formula, space group, system, measured, theory, remark, result
Mn3Sn, No. 194, "Bi_Sn, 1-in-6 replacement", -, TM, -, density of electronic states g(E) within roughly 0.4 eV on either side of the Fermi level 0.835 states/eV per atom; spin polarisation near the Fermi level 11.53 %; total magnetic moment per cell 30.2 μ_B; largest atomic spin magnetic moment 1.735 μ_B
Nb2V3Fe, No. 166, "Co_Fe, 1-in-4 replacement", -, WC, -, density of electronic states g(E) within roughly 0.4 eV on either side of the Fermi level 1.112 states/eV per atom
PuP, No. 225, -, "ordered moment = 0.77 μB (NaCl type, for Pu, neutron diffraction)", DFT-PBEsol, -, density of electronic states g(E) within roughly 0.4 eV on either side of the Fermi level 2.858 states/eV per atom; spin polarisation near the Fermi level 94.00 %; largest atomic spin magnetic moment 4.504 μ_B
Zr4AsN2S, No. 187, -, -, DFT-r2SCAN, -, density of electronic states g(E) within roughly 0.4 eV on either side of the Fermi level 0.347 states/eV per atom
TaWSi, Pnma, "Mo substituting for Ta, 1 in 8", -, DFT-PBEsol, -, density of electronic states g(E) within roughly 0.4 eV on either side of the Fermi level 0.601 states/eV per atom
PdNiGe, No. 129, "Sb_Pd, 1-in-8 replacement", -, MS-B86bl, -, density of electronic states g(E) within roughly 0.4 eV on either side of the Fermi level 0.396 states/eV per atom
TiNbSi2As2, No. 99, -, -, vdW-DF2, -, density of electronic states g(E) within roughly 0.4 eV on either side of the Fermi level 0.316 states/eV per atom
SrMnNiAs2, No. 119, -, -, DFT-r2SCAN, -, density of electronic states g(E) within roughly 0.4 eV on either side of the Fermi level 0.496 states/eV per atom; spin polarisation near the Fermi level 55.36 %; largest atomic spin magnetic moment 3.641 μ_B
Zr4NiZn3, No. 123, "Hg_Zn (site 2 of 2), 1-in-12 replacement", -, DFT-HSE06, "doubtful: the cells may differ in a second way, such as a distortion that only some of them made, so their differences needn't come from the stated change", density of electronic states g(E) within roughly 0.4 eV on either side of the Fermi level 0.573 states/eV per atom
ZrTiCu2Si4, P4mm, "neutral Zr vacancy, 32-atom cell", -, MS0, -, density of electronic states g(E) within roughly 0.4 eV on either side of the Fermi level 0.383 states/eV per atom
V5Se4, No. 87, "Lu_V (12-fold site), 1-in-15 replacement", -, r2SCAN+SOC, -, density of electronic states g(E) within roughly 0.4 eV on either side of the Fermi level 0.721 states/eV per atom
TaMnRuGa, No. 216, "neutral V_Mn, 32-atom supercell", -, DFT-PBEsol, -, density of electronic states g(E) within roughly 0.4 eV on either side of the Fermi level 0.812 states/eV per atom; spin polarisation near the Fermi level -40.71 %; total magnetic moment per cell 5.896 μ_B; largest atomic spin magnetic moment 2.558 μ_B
KRb2Sn2Cl8, No. 2, -, -, DFT-PBEsol, "doubtful: the average over energy may be far from the value at the Fermi level itself, and can even change the other way", density of electronic states g(E) within roughly 0.4 eV on either side of the Fermi level 0.217 states/eV per atom
Hf2S, No. 194, "Sr_Hf, 1-in-16 replacement", -, DFT-HSE06, -, density of electronic states g(E) within roughly 0.4 eV on either side of the Fermi level 0.213 states/eV per atom
Sc4Ag2HgAl, No. 12, -, -, DFT-HSE06, -, density of electronic states g(E) within roughly 0.4 eV on either side of the Fermi level 0.526 states/eV per atom
ScS3, No. 11, -, -, r2SCAN+D3(BJ), doubtful, density of electronic states g(E) within roughly 0.4 eV on either side of the Fermi level 0.165 states/eV per atom